DFT results

reaction W((CH3)3CN)2(N(CH3)2)* → W((CH3)3CN)(N(CH3)2)* + (CH3)3CN* on W(110)
functional: r2SCAN+rVV10//rev-vdW-DF2
remark: the same calculation in rev-vdW-DF2 missed its lab check
barrier height from the adsorbed reactant to the transition state: 1.01 eV

gaseous Ga(acac), name: (acetylacetonato)gallium
functional: PBE0-D3(BJ)//ωB97X-D3(BJ)
remark: not checked against measurements
VIE: 8.44 eV
adiabatic IE: 7.82 eV
EA_ad: 0.29 eV
vertical detachment energy (VDE) of the anion: 0.65 eV